Q: What does PBEsol+DMFT give for Zr4VCN4 in Cm?
A: The maximum long-time d-shell magnetic moment in the paramagnetic phase is 0.393 Bohr magnetons and the largest unscreened (instantaneous) d-shell local moment is 1.841 Bohr magnetons.

Task: estimate the DFT-HSE06 result for Rb2CaCdF6 in Fm-3m.
Answer: calculated largest gap near EF 7.225 eV and calculated energy of the lowest unoccupied state relative to the highest occupied state 7.225 eV